First-principles data

r²SCAN predicts that a Ru interstitial defect (Ru_i) in baddeleyite-type HfO2 (total spin moment of 1 μB in the +1 charge state and 0 μB in the 0 charge state) (remark: such values missed their lab check) has a relaxation energy in charge state +1, from the equilibrium geometry of charge state 0 of 0.90 eV, a Huang–Rhys factor in charge state +1, starting from the geometry of charge state 0 of 30, an effective phonon energy ħΩ in charge state +1, along the +1/0 configuration coordinate of 23 meV, a relaxation energy in charge state 0, from the equilibrium geometry of charge state +1 of 0.88 eV, a Huang–Rhys factor in charge state 0, starting from the geometry of charge state +1 of 28 and an effective phonon energy ħΩ in charge state 0, along the +1/0 configuration coordinate of 24 meV.